Calculated properties

r2SCAN+rVV10 predicts that acetic acid adsorbed on hydroxylated monoclinic HfO2(001), with 7.6 bridging OH per nm² (coverage 0.95 per nm², intact) (remark: not checked against measurements; at best metastable, as a reacted form is lower in r2SCAN+rVV10) has an E<sub>ad</sub> (negative values indicate attraction to the surface) of -1.39 eV.
LAK on r2SCAN geometries gives an O atom (bonded to 1 In and 2 Ga; 3.88 Å from the defect) at interstitial H (charge -1; as a hydroxyl; nearest metals In at 2.6 Å, In at 2.7 Å, In at 2.9 Å, Ga at 3.1 Å and In at 3.3 Å) in low-density a-InGaZnO<sub>4</sub> (ρ = 5.53 g/cm³) (remark: such values missed their lab check; a learned potential made the glass; metals trap two of the electrons, and in HSE06 such forms are almost never as stable as charge +1) a nuclear quadrupole coupling constant C_Q of ¹⁷O of 4.64 MHz.
ωB97M-V without VV10//ωB97X-D3(BJ) predicts that gaseous TeO2Br2 (name: dibromodioxotellurium) has a net dipole moment of 3.12 D.
r2SCAN+rVV10 gives pyridine adsorbed on Si0.5Ge0.5(100)-(2×1), with one Cl on each dimer atom (coverage 0.82 per nm², intact) (remark: not checked against measurements; one random arrangement of the alloy; a bond of the surface opens) an E<sub>ad</sub> (negative values indicate attraction to the surface) of -0.59 eV.